reaction HCOOH* → HCO* + OH* on Ru(10-15) precovered with 1.2 dmpd per nm², 1.69 nm² cell, dmpd: 2,4-dimethylpentadienyl by harmonic transition-state theory on optB88-vdW//rev-vdW-DF2 (remark: the same calculation in rev-vdW-DF2 missed its lab check on clean surfaces' barriers; any barrier to entering the layer is left out) → log10 of the reaction probability per collision from the gas (300 °C, if the layer doesn't block it) 0.0